V-phase Sc$_2$AlSi$_2$(301) surface by DFT-r2SCAN => surface energy 1.4 J/m²
MnSn(BO$_3$)$_2$(01$\bar{1}$2) surface (space group R$\bar{3}$) by r2SCAN+U => surface energy 1.0 J/m²
ordered Hf$_{0.5}$Zr$_{0.5}$(10$\bar{1}$2) surface (space group P$\bar{6}$m2) by DFT-r2SCAN => surface energy 1.9 J/m²
LiSn$_4$Se$_8$(311) surface (space group F$\bar{4}$3m) by DFT-r2SCAN => surface energy 0.2 J/m²